Calculated properties

| compound | case | method | remark | result |
|---|---|---|---|---|
| 2×1-reconstructed Si(001), otherwise H-terminated | reaction Cl* + H* → HCl(g) (recombinative desorption; both atoms leave one Ge atom) with both atoms from the first of two neighbouring top atoms that aren't dimerised (GeH-Cl and GeH-H), 2.36 nm² simulation cell | transition-state theory on HSE06-D3(BJ)//r2SCAN+rVV10 | r2SCAN+rVV10 missed its lab check on barriers | log k (base 10, s⁻¹), 400 °C -0.6; log k (base 10, s⁻¹), 600 °C 2.7; log k (base 10, s⁻¹), 800 °C 4.8; log k (base 10, s⁻¹), 1000 °C 6.3 |
| hydroxylated (101) surface of α-cristobalite SiO$_2$, 4.9 OH nm⁻², all single silanols | reaction O-H* + YCp3 → O-Y(C5H5)2* + CpH (first ligand exchange), 1.63 nm² simulation cell | transition-state theory on ωB97M-V//r2SCAN+rVV10 | r2SCAN+rVV10 missed its lab check on barriers; the products lie above the transition state | log k (base 10, s⁻¹) referenced to the adsorbed state, T = 100 °C 2.9; log k (base 10, s⁻¹) referenced to the adsorbed state, T = 200 °C 5.0; log k (base 10, s⁻¹) referenced to the adsorbed state, T = 300 °C 6.4; log k (base 10, s⁻¹) referenced to the adsorbed state, T = 400 °C 7.3 |
| otherwise clean Si(001)-2×1, with its top layer of Ge | reaction SiH2* → SiH* + H* (decomposition of an adsorbed fragment; the group's H moves to a surface Ge atom that is two bonds from its site) bridging the two atoms of one dimer (Ge and Ge), 2.36 nm² cell | transition-state theory on HSE06-D3(BJ)//r2SCAN+rVV10 | r2SCAN+rVV10 missed its lab check on barriers; the path was followed in a higher electronic state | log k (base 10, s⁻¹), 400 °C 2.7; log k (base 10, s⁻¹), 600 °C 5.0; log k (base 10, s⁻¹), 800 °C 6.5; log k (base 10, s⁻¹), 1000 °C 7.5 |